Simulation summary

With HSE06 hybrid DFT, we obtain for a Ta dopant on an Al site in 2H-AlN (charge -1, spin 3/2, about Cs symmetry, nucleus: Al with 4 N at 1.85 to 1.91 Å, 5.25 Å from the atom with the most spin) (remark: sensitive to the k-mesh; the isotropic part lacks core polarization) a principal ²⁷Al hyperfine value (smallest in size) of 14.4 MHz, a principal ²⁷Al hyperfine value (middle in size) of 14.6 MHz and a principal ²⁷Al hyperfine value (largest in size) of 16.6 MHz.
With HSE06 hybrid DFT, we obtain for C on O's site next to Zn on Al's site in alpha-Al2O3 in R-3c (charge 0, spin 1/2, about C1 symmetry, nucleus: Al with 5 O at 1.85 to 1.99 Å and 1 C at 2.04 Å, 2.04 Å from the atom with the most spin) (remark: this charge is never the stable one; the isotropic part lacks core polarization) a principal ²⁷Al hyperfine value (smallest in size) of 40.9 MHz, a principal ²⁷Al hyperfine value (middle in size) of 41.6 MHz and a principal ²⁷Al hyperfine value (largest in size) of 62.6 MHz.